{"compound": "SiCl3CH3 on the mixed silicon/titanium-terminated Ti5Si3 (0001) surface", "method": "rev-vdW-DF2", "remark": "the program warned about an electronic state", "d_min(Cl–Ti), adsorbate Cl to surface Ti [Å]": 2.70, "intra-adsorbate C–H bond length [Å]": 1.10, "intra-adsorbate C–Si bond length [Å]": 1.85, "intra-adsorbate Si–Cl bond length [Å]": 2.07}
{"compound": "Ge(111) with a monolayer of H (one on each outermost Ge atom)", "system": "etch step (*Ge)SiH3 → *GeH + SiH2(g) (SiH2 leaving), simulation cell of 1.25 nm²", "method": "HSE06-D3(BJ)//r2SCAN+rVV10 with a ωB97M-V cluster correction", "remark": "r2SCAN+rVV10 missed its lab check on desorption", "reaction energy to separated products [eV]": 2.90}
{"compound": "wurtzite GaN", "system": "Sn_Ga-Mn_Ga complex, charge +1, spin 2, about C1 symmetry, nucleus: Ga with 4 N at 1.92 to 1.96 Å, 3.26 Å from the atom with the most spin", "method": "DD-PBE0 on HSE06 geometries", "⁶⁹Ga quadrupole coupling constant [MHz]": 10.6, "spin density integrated over the atom's Voronoi cell [electrons]": 0.013}
{"compound": "anatase TiO2", "space_group": "I41/amd, no. 141", "system": "Y_Ti-N_O complex, charge +1, spin 1/2, about Cs symmetry, nucleus: Ti with 5 O at 1.79 to 2.03 Å and 1 N at 2.13 Å, 2.13 Å from the atom with the most spin", "method": "HSE06", "smallest-magnitude principal value of the ⁴⁷Ti hyperfine tensor [MHz]": 1.79, "intermediate-magnitude principal value of the ⁴⁷Ti hyperfine tensor [MHz]": 1.96, "principal titanium-47 hyperfine parameter of greatest magnitude [MHz]": 2.55, "core correction A1c to the isotropic ⁴⁷Ti HFCC [MHz]": -0.44}
{"compound": "N/Cu(111) at a coverage of 9.1 atoms/nm²", "system": "recoil ejection of N from the surface, outermost N atom with 3 N-Cu bonds to the surface, recoil along the outward surface normal, 0.66 nm² cell, 0 K", "method": "r2SCAN molecular dynamics", "remark": "this method missed its lab check on differences between elements' cohesive energies", "critical recoil energy [eV]": 5.60, "ratio of threshold recoil energy to frozen-atom removal energy": 1.03}
{"compound": "zinc-blende ZnS(110) surface at a H2S coverage of one per top Zn, with one third of the H2S present as SH + H", "system": "reaction S-H* + TiCl4 → S-TiCl3* + HCl (first ligand exchange), A = 1.22 nm² per surface cell", "method": "transition-state theory on r2SCAN+rVV10", "remark": "this method missed its lab check on barriers; the reference surface relaxed to a lower form", "log10 r (r in s⁻¹ per free site), from the gas phase at 1 Torr and 100 °C": -0.7, "log10 r (r in s⁻¹ per free site), from the gas phase at 1 Torr and 200 °C": -0.4, "log10 r (r in s⁻¹ per free site), from the gas phase at 1 Torr and 300 °C": -0.2, "log10 r (r in s⁻¹ per free site), from the gas phase at 1 Torr and 400 °C": 0.0, "log10(k/s⁻¹) from the adsorbed state at 100 °C": 3.5, "log10(k/s⁻¹) from the adsorbed state at 200 °C": 5.3}
{"compound": "Ir(Me-amd)(CO)2·HI reactant complex preceding gas-phase oxidative addition to give IrH(Me-amd)I(CO)2", "system": "singlet; Me-amd: N,N'-dimethylacetamidinate", "method": "ωB97X-D3(BJ)", "I-H bond length (bond that breaks during the reaction) [Å]": 1.75, "Mayer bond order of the I–H bond broken in the reaction": 0.68, "Ir–I distance (bond formed in the reaction) [Å]": 3.56, "MBO of the Ir–I bond that forms in the reaction": 0.18, "Ir–H distance (bond formed in the reaction) [Å]": 1.86, "MBO of the Ir–H bond that forms in the reaction": 0.33}
{"compound": "outward hopping of atomic O at the Ru(0001) facet", "system": "adsorbed oxygen at 10.5 atoms per nm² (6 per cell), only the most loosely bound atom below the surface, moving from its most favorable site between 2.15 and 4.3 Å deep to the most favorable one at most 2.15 Å deep", "method": "BEEF-vdW on rescaled rev-vdW-DF2 geometries", "remark": "not checked against measurements", "overall barrier height excluding zero-point energy [eV]": 1.18}
{"compound": "transition state of the gas-phase protolysis Pt(CH3)3Cp + HCOOH → Pt(HCOO)(CH3)3 + CpH", "system": "singlet PES", "method": "ωB97X-D3(BJ)", "interatomic distance R(H-C) of the incipient bond [Å]": 1.41, "MBO of the forming H–C bond": 0.48}
{"compound": "Zr–N hydrolysis step in wet etching of surface-oxidized zirconium nitride by aqueous acid (H3O⁺ on the ZrF3-NH2 cluster)", "system": "3 extra explicit H2O, [etchant] = 1 M, hydrolysis pathway", "method": "LC-ωPBE-D3(BJ)/SMD//B3LYP-D4", "remark": "this method missed its lab check; includes the metal's uptake of water; the metal may hold too few waters", "Gibbs free energy of the reactant complex relative to the separated reactants at 25 °C [kJ/mol]": -149.6, "free energy of the activated complex relative to the isolated reactants, Zr-N rupture and H transfer, 25 °C [kJ/mol]": -101.4, "ΔG of the product complex vs. separated reactants (25 °C) [kJ/mol]": -168.7}
{"compound": "reactant complex of the gas-phase oxidative addition Ru(chd)(CO)2 + PH3 → RuH(PH2)(chd)(CO)2", "system": "singlet; chd: 1,3-cyclohexadiene", "method": "r2SCAN-D4//ωB97X-D3(BJ)", "remark": "not checked against measurements", "H(298 K) − ΣH(free reactants, 298 K) [kJ/mol]": -150.1}
{"compound": "wurtzite GaN with Sr on 8.33% of the cation sites and Zr on 8.33% of the cation sites", "system": "stress-free, one quasi-random Ga40Sr4Zr4N48 cell, single domain", "method": "r2SCAN+rVV10", "remark": "this method missed its lab check", "d33 [pm/V]": 4.7, "d31 [pm/V]": -2.2, "d15 [pm/V]": -4.5, "thin-film piezoelectric coefficient d33,f along c, substrate-clamped [pm/V]": 3.13}
{"compound": "amorphous Ga-Zn oxide (Ga:Zn = 1:5)", "system": "O atom (bonded to 2 Ga and 2 Zn; 2.82 Å from the defect) at an O vacancy with one H 2.8 Å away (charge -1; as H on metal; the missing O was bonded to 1 Ga and 2 Zn; the metals nearest to the vacant site are Zn at 1.5 Å, Ga at 1.6 Å, Zn at 1.9 Å, Zn at 3.2 Å and Zn at 3.5 Å)", "method": "HSE06 on r2SCAN geometries", "remark": "such values missed their lab check; a learned potential made the glass; metals trap two of the electrons, and in HSE06 such forms are almost never as stable as charge +1", "¹⁷O quadrupolar coupling constant C_Q [MHz]": 3.93}
{"compound": "Hf-doped GaN (P63mc, 1.39% of Ga sites substituted, 6.1×10²⁰ cm⁻³)", "system": "neutral dopants in a periodic supercell, undoped r2SCAN lattice parameters, without SOC", "method": "LAK on r2SCAN geometries", "remark": "the same calculation in HSE06 missed its lab check", "m*_opt ∥ c (undoped host, rigid bands, same n) [m₀]": 0.346, "rigid-band optical mass m*_opt perpendicular to c of the undoped crystal at matched electron density [m₀]": 0.388}
{"compound": "perovskite (CaTiO3)_8 cell with 1 H inserted interstitially and Sc occupying 1 of the Ti positions", "system": "most stable configuration found, fully relaxed cell, P1 symmetry", "method": "r2SCAN+rVV10", "remark": "not checked against measurements", "average Ca–ligand bond length [Å]": 2.449, "smallest nearest-neighbor distance around Ca [Å]": 2.272, "ECN of Ca": 7.3, "maximum calcium offset with respect to its site in the ideal structure [Å]": 0.36, "average Ti–ligand bond length [Å]": 1.948, "smallest nearest-neighbor distance around Ti [Å]": 1.866}
{"compound": "freestanding Hf0.5Zr0.5O2 membrane with (100) faces and 6 cation layers, derived from the antipolar orthorhombic Pbca polymorph", "system": "indexing cell: 10.0 × 5.2 × 5.1 Å, cation order: alternating Hf/Zr planes, H2O coverage: 1 per 27 Å² cell on each face", "method": "r2SCAN on r2SCAN+rVV10 geometries", "remark": "the same calculation in r2SCAN+rVV10 missed its lab check; the bare film is only metastable", "[E(slab + n H2O) − E(bare slab) − n E(H2O)]/n [eV]": -1.889}